Calculated properties

According to transition-state theory on r²SCAN+rVV10, the reaction N-H* + HfCl4 → N-HfCl3* + HCl at a full inhibitor layer of pivalic acid (bound by tBuCOOH + NH2* → C5H9O2* + NH3; 3.4 per nm²) on a-Si3N4 with an areal density of 4.3 per nm² for NH2 and 4.3 per nm² for NH (1.16 nm² supercell, gas pressure 10 Pa) (remark: not checked against measurements; from a constrained structure, not a true saddle; its edge-sharing tetrahedra may be unusually reactive; one patch of a glass that a learned potential made; the final products' energy is unknown; the slab has a lower form; with estimated vibrations) has a log10 of the net turnover frequency in s⁻¹ at 150 °C, neglecting competing reactions of -38.4, a log10 of the net turnover frequency in s⁻¹ at 250 °C, neglecting competing reactions of -31.4 and a log10 of the net turnover frequency in s⁻¹ at 350 °C, neglecting competing reactions of -26.7.

At the transition-state theory on rev-vdW-DF2//r²SCAN+rVV10 level, the reaction Zr(NMe2)4 → Zr(NMe2)3* + NMe2* (Zr(NMe2)4 = tetrakis(dimethylamido)zirconium) at a full inhibitor layer of acetic acid (bound by AcOH → C2H3O2* + ½ H2; 7.4 per nm²), less one molecule per cell, on bare W(110) surface (1.48 nm² supercell, gas pressure 10 Pa) (remark: not checked against measurements; a higher saddle may lie on the way; from a constrained structure, not a true saddle; the inhibitors move aside, over an unknown barrier; the product can fall back, so it assumes a further step that takes 1 s; with estimated vibrations) shows a log10 of the net turnover frequency in s⁻¹ at 150 °C, neglecting competing reactions of -39.9, a log10 of the net turnover frequency in s⁻¹ at 250 °C, neglecting competing reactions of -33.7 and a log10 of the net turnover frequency in s⁻¹ at 350 °C, neglecting competing reactions of -30.9.

At the transition-state theory on optB88-vdW//r²SCAN+rVV10 level, the reaction O-H* + HfCl4 → O-HfCl3* + HCl at a full inhibitor layer of methanesulfonic acid (bound by MeSO3H + OH* → CH3SO3* + H2O; 4.2 per nm²), less one molecule per cell, on amorphous HfO2 with 6.7 OH per nm² (1.19 nm² cell, gas at 10 Pa) (remark: not checked against measurements; one patch of a glass that a learned potential made; the reference layer relaxed to a lower form; with estimated vibrations) shows a log10 of the net turnover frequency in s⁻¹ at 150 °C, neglecting competing reactions of 4.1, a log10 of the net turnover frequency in s⁻¹ at 250 °C, neglecting competing reactions of 3.9 and a log10 of the net turnover frequency in s⁻¹ at 350 °C, neglecting competing reactions of 3.4.

At the transition-state theory on r²SCAN+rVV10 level, the reaction HfCp(NMe2)3 → Hf(C5H5)(NMe2)2* + NMe2* (HfCp(NMe2)3 = (cyclopentadienyl)tris(dimethylamido)hafnium) at a full inhibitor layer of diethyl sulfide (bound by Et2S → C2H5S* + C2H5*; 2.5 per nm²) on bare Ru(0001) surface (1.57 nm² supercell, gas pressure 10 Pa) (remark: not checked against measurements; from a constrained structure, not a true saddle; the inhibitors move aside, over an unknown barrier; the product can fall back, so it assumes a further step that takes 1 s; with estimated vibrations) shows a log10 of the net turnover frequency in s⁻¹ at 150 °C, neglecting competing reactions of -35.2, a log10 of the net turnover frequency in s⁻¹ at 250 °C, neglecting competing reactions of -32.4 and a log10 of the net turnover frequency in s⁻¹ at 350 °C, neglecting competing reactions of -30.5.